{"compound": "Nb2CoAl3", "system": "slab cut parallel to the (10-10) plane, roughly 13 angstroms thick, using the ordered phase's crystallographic axes, outermost aluminum atoms replaced by ruthenium", "method": "DFT-PBEsol", "mean distance to the closest neighbouring atom [Å]": 2.529, "z_max − z_min of the atomic positions [Å]": 11.77, "shortest interatomic distance between a substituted site and the remainder of the film [Å]": 2.375}
{"compound": "MoRu3Si2", "system": "slab cut parallel to the (110) plane, roughly 8 angstroms thick, using the ordered phase's crystallographic axes, outermost ruthenium atoms replaced by cobalt", "method": "DFT-PBEsol", "mean distance to the closest neighbouring atom [Å]": 2.374, "z_max − z_min of the atomic positions [Å]": 6.188, "shortest interatomic distance between a substituted site and the remainder of the film [Å]": 2.193}